First-principles data

| compound | space group | method | density of states within about 0.2 eV of the Fermi level [states/eV per atom] |
|---|---|---|---|
| CuAl7 | P-1 | TM | 0.353 |